Calculated properties

1. HfTa3O8 (Cmmm, orthorhombic): LAK (remark: doubtful) density of states within about 0.4 eV of the Fermi level 0.825 states/eV per atom
2. MgCo6Ge3Si3 (P-6m2, hexagonal), (0001) in-plane biaxial strain of +2.4%, no out-of-plane cell relaxation: DFT (PBE) density of states within about 0.4 eV of the Fermi level 0.564 states/eV per atom, mean in-plane stress, positive in tension 8.355 GPa
3. TaV2ReS8 (P2/m, monoclinic), cell parameters taken from TaW2ReS8: r2SCAN+rVV10 density of states within about 0.4 eV of the Fermi level 0.566 states/eV per atom
4. V4FeS8 (F-43m, cubic): DFT (r2SCAN) density of states within about 0.4 eV of the Fermi level 0.358 states/eV per atom, spin polarisation near the Fermi level -43.48 %, largest spin moment on one atom 3.572 μB
5. MoTiCN (Pm, monoclinic): DFT (PBEsol) density of states within about 0.4 eV of the Fermi level 0.334 states/eV per atom
6. CdSTe4 (Pmn21, orthorhombic): r2SCAN+rVV10 density of states within about 0.4 eV of the Fermi level 0.524 states/eV per atom
7. ordered W0.375Mo0.625N (P-6m2, hexagonal), -0.75% axial strain in the [0001] direction: DFT (r2SCAN) density of states within about 0.4 eV of the Fermi level 0.362 states/eV per atom, energy relative to the unstrained cell 1.242 meV/atom, uniaxial stress, positive in tension -5.109 GPa
8. Hf2Ta5C7 (I4/mmm, tetragonal), ε = +3% along [110], all other strain components zero: DFT (PBE) density of states within about 0.4 eV of the Fermi level 0.299 states/eV per atom, energy relative to the unstrained cell 19.07 meV/atom, uniaxial stress, positive in tension 16.67 GPa
9. NbRu3O8 (R-3): DFT (PBE) density of states within about 0.4 eV of the Fermi level 0.684 states/eV per atom
10. Ta3Hf4TiSi8 (Pmm2, orthorhombic): DFT (PBE) density of states within about 0.4 eV of the Fermi level 0.525 states/eV per atom
11. ZrTi6N7 (C2/m, monoclinic): DFT (PBEsol) density of states within about 0.4 eV of the Fermi level 0.397 states/eV per atom
12. WPtSi (Pnma, orthorhombic): PBE+rVV10L density of states within about 0.4 eV of the Fermi level 0.551 states/eV per atom
13. MgGePb2N4 (Aem2): optB88-vdW density of states within about 0.4 eV of the Fermi level 0.285 states/eV per atom, energy relative to the I-4 order 8.678 meV/atom
14. WMoTa2S8 (P3m1, trigonal), pressurized to 1 GPa: rev-vdW-DF2 (remark: doubtful) density of states within about 0.4 eV of the Fermi level 0.316 states/eV per atom
15. TiTaNbAl9 (Fmm2, orthorhombic), sheared by +3% between the [001] and [010] axes: DFT (PBE) density of states within about 0.4 eV of the Fermi level 0.274 states/eV per atom, energy relative to the unstrained cell 4.482 meV/atom, shear stress 3.016 GPa
16. BaLaCuBO5 (P4bm, tetragonal), sheared by +3% between the [001] and [100] axes: DFT (PBEsol) density of states within about 0.4 eV of the Fermi level 0.102 states/eV per atom, energy relative to the unstrained cell 1.554 meV/atom, shear stress 1.300 GPa